Computed values

At the HSE06 on r²SCAN+rVV10 geometries level, Na-Y codoped zincblende ZnO with 8.33% and 8.33% of the cations replaced, respectively (no applied stress, one SQS realization with cell contents Zn40Na4Y4O48) (remark: this method missed its lab check) shows a computed bandgap energy (counting any defect levels) of 2.6 eV.
According to HSE06 on r²SCAN+rVV10 geometries, Al0.75Sc0.25N in the flat-layer P6_3/mmc-type hexagonal structure (planarity imposed), with Mg on 2.08% and Zr on 2.08% of cation sites (no applied stress, one SQS realization with cell contents Al34Sc12ZrMgN48) (remark: this method missed its lab check) has a computed bandgap energy (counting any defect levels) of 3.0 eV.
At the HSE06 on r²SCAN+rVV10 geometries level, a perovskite CaTiO3 supercell of 8 formula units with 1 Ca replaced by Bi and another 1 by Na (lowest-energy ordering sampled, stress-free Pm structure) (remark: not checked against measurements) shows a computed bandgap energy of 3.4 eV.
At the HSE06 on r²SCAN+rVV10 geometries level, B4 AlN with 8.33% P occupancy of the anion site (stress: 0, cell: Al48P4N44, polarization reversal path: lowest found without constraints, formula units switched: 48) shows a computed bandgap energy (at the transition state) of 4.1 eV.
At the DFT-LDA level, antipolar orthorhombic (Pbca) HfO2 with S on 1.56% of the anion sites (no external stress, supercell composition Hf32O63S) (remark: not checked against measurements) shows a computed bandgap energy (counting any defect levels) of 3.3 eV.
According to r²SCAN+rVV10, a bilayer of GaSe-type GaInS2 (S-Ga-In-S from the bottom) on HfSe2 in AbC BccB stacking (stacking written from the bottom layer up, anion sites capitalized, lattice mismatch fully accommodated by strain) (remark: not checked against measurements) has a computed bandgap energy of 0.9 eV.
At the HSE06 hybrid DFT level, HfO2 in the tetragonal P42/nmc phase with 3.12% strontium and 6.25% tantalum substitution on the cation sublattice (no applied stress, one SQS realization with cell contents Hf29Ta2SrO64) (remark: not checked against measurements; the tetragonal cell is distorted, and is tetragonal only on average) shows a computed bandgap energy (counting any defect levels) of 5.5 eV.
At the HSE06 on r²SCAN+rVV10 geometries level, Al0.67Sc0.33N with 16.7% cation-site Y doping in the layered-hexagonal (h-BN-type) phase, layers held planar (in-plane lattice fixed to that of wurtzite (0001) at +2% biaxial strain, one Al24Sc16Y8N48 special quasirandom structure) (remark: this method missed its lab check) shows a computed bandgap energy (counting any defect levels) of 2.0 eV.
According to HSE06 hybrid DFT, polar orthorhombic (Pca21) ZrO2 with Sc on 6.25% of the cation sites and W on 3.12% of the cation sites (no applied stress, one SQS realization with cell contents Zr29Sc2WO64) (remark: not checked against measurements) has a computed bandgap energy (counting any defect levels) of 4.2 eV.
According to HSE06 on r²SCAN+rVV10 geometries, Al0.75Sc0.25N in the flat-layer P6_3/mmc-type hexagonal structure (planarity imposed), with Mg on 8.33% and Ti on 8.33% of cation sites (no applied stress, one SQS realization with cell contents Al28Sc12Ti4Mg4N48) (remark: this method missed its lab check) has a computed bandgap energy (counting any defect levels) of 2.2 eV.
According to DD-PBE0 on r²SCAN+rVV10 geometries, a SrTiO3–LaScO3 perovskite superlattice with (001) orientation (unstressed stack of alternating 1- and 1-cation-plane slabs, Pc) (remark: not checked against measurements) has a computed bandgap energy of 4.0 eV.
At the HSE06 on r²SCAN+rVV10 geometries level, the antipolar Pbca phase of ZrO2 (epitaxial constraint: polar phase (011), biaxial strain +3%, orientation chosen by lowest energy for this phase) (remark: not checked against measurements) shows a computed bandgap energy of 5.3 eV.
According to rev-vdW-DF2, parallel CdI2-type ZnI2 bilayer, AbC BcA stacking (sites lettered from the bottom, anions in capitals) (site letters run upward through the stack, cations lowercase and anions uppercase) (remark: not checked against measurements) has a computed bandgap energy of 1.7 eV.
At the HSE06 on r²SCAN+rVV10 geometries level, polar orthorhombic (Pca21) Hf0.5Zr0.5O2 with Ho on 6.25% of the cation sites and compensating vacancies on 1.56% of the O sites (stress-free, one quasi-random Hf15Zr15Ho2O63 cell, lowest unconstrained path found for polarization reversal in 32 formula units) (remark: 4f levels left out) shows a computed bandgap energy (at the transition state) of 5.3 eV.
According to HSE06 on r²SCAN+rVV10 geometries, polar orthorhombic (Pca21) HfO2 with Si on 3.12% of the cation sites and Ce on 3.12% of the cation sites (zero stress, one Hf30SiCeO64 SQS supercell, coherent switching, oxygen moving across the cation planes, Pbcm pathway) has a computed bandgap energy (at the transition state) of 3.8 eV.
At the HSE06 on r²SCAN+rVV10 geometries level, perovskite BaTiO3 with 1 Bi for Ba and 1 Sc for Ti in 8 formula units (one quasi-random cell, stress-free, space group R3m) (remark: not checked against measurements) shows a computed bandgap energy of 4.1 eV.